V8Mo3WNi4 in I4/mmm by PET-OMat-S (machine-learned potential) (remark: doubtful: the cell and its end members may not have kept one structure) -> energy relative to the composition-weighted average of V2MoNi and V2WNi in their P4/mmm forms 0.212 meV/atom
V-Mo-W-Ni compound V4MoWNi2 in Cmmm by BEEF-vdW (remark: doubtful: it includes the strain energy of another functional's geometry) -> energy relative to the composition-weighted average of V2MoNi and V2WNi in their P4/mmm forms 0.370 meV/atom